Simulation summary

When a boron-on-indium substitution in rhombohedral ZnInGaO4 (space group R3m, #160) (ordered model, charge +3, 1 unpaired electron, B relaxed off the site, no free-carrier scattering, averaged over directions) is calculated with PBEsol (partly with r2SCAN force constants) + T-matrix and Boltzmann transport (remark: the same calculation in r2SCAN missed its lab check on dopants that give free carriers; the defect's scattering is probably a little low; leaves out scattering by the defect's spin or reorientation; the real, disordered material conducts heat much less well), the defect concentration at which κ_latt(300 K) is 10% below its defect-free value is 1.2e+19 per cm³ and the defect concentration at which κ_latt(300 K) is 50% below its defect-free value is 2e+20 per cm³.
We ran HSE06 (partly with r2SCAN force constants) + T-matrix and Boltzmann transport on a rhodium-on-zinc substitution in wurtzite ZnO (space group P63mc, #186) (neutral, 3 unpaired electrons, averaged over directions) (remark: the same calculation in r2SCAN missed its lab check; leaves out scattering by the defect's spin or reorientation) and found that its defect concentration at which κ_latt(300 K) is 10% below its defect-free value is 1.3e+19 per cm³ and its defect concentration at which κ_latt(300 K) is 50% below its defect-free value is 3.3e+20 per cm³.